Calculated properties

* In₆NP₅ (Pmm2, #25), Fe replacing In (Fe_In) (site 4 of 4), 1-in-12 replacement: r2SCAN+rVV10 (remark: doubtful: the moment doesn't fit the electron count, so bands are partly filled on this k-mesh) net spin magnetisation per cell 4.861 μB, largest local spin magnetic moment μ_spin 3.521 μB
* Y₅TeSe₅ (P1̄, #2): r2SCAN meta-GGA near-Fermi-level density of states (DOS, window half-width ≈ 0.4 eV) 0.344 states/eV per atom